Ta₅Ge₃C in P6₃/mcm
functional: r²SCAN
Fermi-level density of states g(EF) in the presence of SOC: 0.33 per eV per atom

SrFeIrP₂ in I4̄m2
functional: r²SCAN
Fermi-level density of states g(EF) in the presence of SOC: 0.74 per eV per atom

TiPt₆Zn in P4/mmm
functional: r²SCAN
Fermi-level density of states g(EF) in the presence of SOC: 0.71 per eV per atom
cohesive energy Ec including the spin-orbit interaction: 5.30 eV atom⁻¹

Fe₄BiAs₁₂ in Im3̄
functional: r²SCAN
Fermi-level density of states g(EF) in the presence of SOC: 0.27 per eV per atom

AlTa₄S₈ in P6₃/mmc
functional: r²SCAN
Fermi-level density of states g(EF) in the presence of SOC: 0.23 per eV per atom
cohesive energy Ec including the spin-orbit interaction: 5.65 eV atom⁻¹

Y₂NiSn in P2₁/m
functional: r²SCAN
Fermi-level density of states g(EF) in the presence of SOC: 0.36 per eV per atom

Hf₂Mn₅AlB₂ in P4/mbm
functional: r²SCAN
Fermi-level density of states g(EF) in the presence of SOC: 0.51 per eV per atom
cohesive energy Ec including the spin-orbit interaction: 4.79 eV atom⁻¹

LaCu₂Sb₂O₄Se₂ in I4/mmm
functional: r2SCAN+rVV10
Fermi-level density of states g(EF) in the presence of SOC: 0.20 per eV per atom